{"formula": "PbY2O2", "sg": "I4/mmm", "xc": "r²SCAN", "modulus of rigidity (G) [GPa]": 33, "Young's modulus [GPa]": 86}
{"formula": "Lu₃TaO₇", "sg": "C222₁", "xc": "HSE06", "computed minimum vertical gap between the valence and conduction bands [eV]": 5.30, "computed electronic band gap Eg with SOC included [eV]": 5.07, "ρ [g/cm3]": 9.61, "ΔE vs. competing phases [meV atom⁻¹]": 11}